WC run on Ta2Nb4C3 (C2/m), C2/m ordering, 39% unlike pairs (remark: doubtful: it includes the strain energy of another functional's geometry) finished: E_rel (reference: C2/m ordering, 50% unlike pairs) = 0.114 meV/atom
LDA run on Mg2ZnO3 (C2/m) (remark: doubtful: it includes the strain energy of another functional's geometry) finished: E_rel (reference: C2/m ordering, 50% unlike pairs) = 5.548 meV/atom
PET-OMAD-S (machine-learned potential) run on Pt3S2Se4 (Cm) (remark: doubtful: it includes the strain energy of another functional's geometry) finished: E_rel (reference: C2/m ordering, 50% unlike pairs) = 0.751 meV/atom
rSCAN run on Zr3CN2 (C2/m), C2/m ordering, 56% unlike pairs (remark: doubtful: it includes the strain energy of another functional's geometry) finished: E_rel (reference: C2/m ordering, 50% unlike pairs) = 1.096 meV/atom
LAK run on Sc2InN3 (C2/m), C2/m ordering, 44% unlike pairs (remark: doubtful: it includes the strain energy of another functional's geometry) finished: E_rel (reference: C2/m ordering, 50% unlike pairs) = -5.176 meV/atom
PBE run on MgZn2O3 (C2/m), C2/m order with 44% unlike pairs (remark: doubtful: it includes the strain energy of another functional's geometry) finished: E_rel (reference: C2/m ordering, 50% unlike pairs) = 1.390 meV/atom
LDA run on AlSc2N3 (C2/m) finished: E_rel (reference: C2/m ordering, 50% unlike pairs) = -47.08 meV/atom